We ran DFT-PBE on tetragonal CdPtSb3 (I4mm) (remark: doubtful: it includes the strain energy of another functional's geometry) and found that its formation energy is 0.07 eV per atom.